Simulation summary

Task: estimate the r²SCAN result for NaAgCdSe2 (space group P3m1).
Answer: enthalpy of formation -0.74 eV/atom